First-principles data

Within rev-vdW-DF2, an ordered monolayer of the amine C4H11N (R-NH2 → RNH2*, R = butyl) on clean Cu(100) single-crystal surface (4.51 molecules per nm², 2 per cell) (remark: this kind of calculation missed its lab check; not every molecule is bonded to the surface) is found to have a monolayer thickness (from the uncoated surface's top atom to the molecules', not counting H) of 6.5 Å. An ordered monolayer of the carboxylic acid C12H24O2 (R-COOH → RCOO* + ½ H2, R = undecyl) on clean W(110) single-crystal surface (4.72 molecules per nm², 1 per cell) was studied in rev-vdW-DF2 (remark: this kind of calculation missed its lab check), where its monolayer thickness (from the uncoated surface's top atom to the molecules', not counting H) equals 14.9 Å.